{"formula": "RhSrNaF6", "sg": "P312", "xc": "SevenNet-l3i5 (machine-learned potential)", "bulk modulus B0 [GPa]": 54}
{"formula": "Na2LaYS4", "sg": "P2/m", "xc": "PET-OMat-S (machine-learned potential)", "bulk modulus B0 [GPa]": 41}
{"formula": "Fe3Ti2As2", "sg": "R3m", "xc": "GGA-PBEsol", "bulk modulus B0 [GPa]": 210}
{"formula": "ZnCdMg2Se4", "sg": "I-42m", "xc": "GGA-PBEsol", "bulk modulus B0 [GPa]": 52}
{"formula": "Zn2Au2Pd3Ni", "sg": "Fmmm", "xc": "GGA-PBEsol", "bulk modulus B0 [GPa]": 176}
{"formula": "Ni2MnRhSe8", "sg": "C2/m", "xc": "r2SCAN+rVV10", "remark": "not the ground state", "bulk modulus B0 [GPa]": 54}
{"formula": "SnGeSiO6", "sg": "P312", "xc": "MACE-MPA-0 (machine-learned potential)", "bulk modulus B0 [GPa]": 212}
{"formula": "Si2GeSn", "sg": "Ama2", "xc": "PET-OMAD-S (machine-learned potential)", "bulk modulus B0 [GPa]": 63}
{"formula": "Mo6WNb2", "sg": "C2/m", "xc": "GGA-PBEsol", "bulk modulus B0 [GPa]": 264}
{"formula": "KAcSeTe", "sg": "R3m", "xc": "GGA-PBEsol", "bulk modulus B0 [GPa]": 28}
{"formula": "Hf3S4Se2", "sg": "P31m", "xc": "rVV10", "bulk modulus B0 [GPa]": 38}
{"formula": "BiCuSr", "sg": "R3m", "xc": "GGA-PBEsol", "bulk modulus B0 [GPa]": 42}
{"formula": "Zr2Y3CaN6", "sg": "C2/m", "xc": "PET-OMAD-S (machine-learned potential)", "bulk modulus B0 [GPa]": 187}
{"formula": "Co2KSe2", "sg": "I4/mmm", "xc": "GGA-PBEsol", "bulk modulus B0 [GPa]": 49}
{"formula": "FeLiN", "sg": "Pmn21", "xc": "MACE-MPA-0 (machine-learned potential)", "bulk modulus B0 [GPa]": 68}
{"formula": "RuKO3", "sg": "P21/c", "xc": "MACE-MPA-0 (machine-learned potential)", "bulk modulus B0 [GPa]": 21}
{"formula": "SnIn2CdAs2P2", "sg": "Fmm2", "xc": "GGA-PBEsol", "bulk modulus B0 [GPa]": 60}
{"formula": "Mo4Ru5Rh3Co4", "sg": "Fmm2", "xc": "GGA-PBEsol", "bulk modulus B0 [GPa]": 307}
{"formula": "Pd2CoFe", "sg": "I4/mmm", "xc": "EAM (force field)", "bulk modulus B0 [GPa]": 186}
{"formula": "BiInCuCo", "sg": "Pmn21", "xc": "PET-OMat-S (machine-learned potential)", "bulk modulus B0 [GPa]": 80}
{"formula": "W2Ca3BaO6F8", "sg": "P1", "xc": "PET-OMAD-S (machine-learned potential)", "bulk modulus B0 [GPa]": 43}
{"formula": "SiGe4C3", "sg": "I-42m", "xc": "r²SCAN", "bulk modulus B0 [GPa]": 145}
{"formula": "SnTe5", "sg": "P2/m", "xc": "PET-MAD-S 1.6 (machine-learned potential)", "bulk modulus B0 [GPa]": 32}
{"formula": "SnPb2STe2", "sg": "P-3m1", "xc": "GGA-PBEsol", "bulk modulus B0 [GPa]": 50}